r²SCAN+rVV10 predicts that the reaction 1/2 N2(g) → N(surface) on initially unpassivated molybdenum (110) surface with nitrogen adsorbed to an areal density of 7.2 atoms/nm² (cell area 0.84 nm²) (remark: this method missed its lab check) has an avg. reaction energy, zero to current coverage of -1.92 eV and a mean reaction energy between 4.8 nm⁻² and this coverage of -1.71 eV.

DFT-LDA gives w-Al0.75Sc0.25N:Y with Y at 16.7% of cation sites (cell relaxed to zero stress, single Al28Sc12Y8N48 SQS, all units switched together via the layered hexagonal phase) (remark: the same calculation in r2SCAN+rVV10 missed its lab check; real films switch at far lower fields) a forward intrinsic coercive field (maximum-slope estimate from the switching path) of 10.2 MV/cm and a backward intrinsic coercive field (maximum-slope estimate from the switching path) of 11.2 MV/cm.

r²SCAN-D4//ωB97X-D3(BJ) predicts that the gas-phase bond fission of LaF3 yielding LaF2 + F (remark: not checked against measurements) has a 0 K bond dissociation energy of 6.62 eV.

transition-state theory on optB88-vdW//r²SCAN+rVV10 predicts that the reaction N-H* + MoO2Cl2 → N-MoO2Cl* + HCl at a full inhibitor layer of methanesulfonic acid (bound by MeSO3H + NH2* → CH3SO3* + NH3; 3.4 per nm²) on amorphous Si3N4 film surface with NH2 and NH site densities of 4.3 and 4.3 nm⁻², respectively (1.16 nm² slab cell, gas phase at 10 Pa) (remark: not checked against measurements; its edge-sharing tetrahedra may be unusually reactive; one patch of a glass that a learned potential made; the slab has a lower form; with estimated vibrations) has an activation energy for reaction out of the adsorbed state from the Arrhenius equation at 400 °C of 1.79 eV, a decadic logarithm of the rate coefficient in s⁻¹ for reaction out of the adsorbed state at 400 °C of -0.2, a lg(k_rev/s⁻¹), T = 400 °C of 5.4, a log10 of the first-order rate constant for desorption of the gaseous product in s⁻¹ at 400 °C of 13.1 and a lg of the reactive collision probability at the surface at 400 °C of -11.9.